ZnPSeS2 (#12); HSE06+D3; theoretical E_g^dir: 3.188 eV
B2 CoGa (Pm-3m), Ta substituting for Ga, 1 in 16; PBEsol+DMFT; largest long-lived d-shell local moment in the paramagnetic state: 0.282 μB; largest instantaneous d-shell magnetic moment: 1.388 μB
Ba3SnS4 (#25), V(Sn)⁰ defect, simulation box of 32 atoms; hybrid DFT (HSE06); theoretical largest spacing between adjacent energy levels near the Fermi level: 2.255 eV; theoretical E_LUMO − E_HOMO: 2.255 eV
ZrAgAl (Cmcm), (010) surface, 8.0 Å film; DFT (r2SCAN); average DOS within approximately ±0.2 eV of the Fermi level: 0.535 states/eV per atom